At the LC-ωPBE-D3(BJ)/SMD//B3LYP-D4 level, the aqueous cleavage of the Al-N bond of AlCl2(H2O)-NHAl(OH)2(H2O) (a cluster model of AlN) by HF with H3O⁺ (3 further explicit waters, etchant at 1 mol/L, its parts already together, a path on which the metal first binds the new group) (remark: this method missed its lab check; the change with temperature is unreliable; the metal has fewer neighbors than in many solids, so may react far more easily than its film; the metal may hold too few waters; ωB97M-V's barriers on metals are below measured ones; forms with a further bridge, which can be much lower, were left out) shows a base-10 logarithm of the per-bond Eyring rate in s⁻¹ at 80 °C and a pre-associated etchant concentration of 1 mol L⁻¹ of 3.8.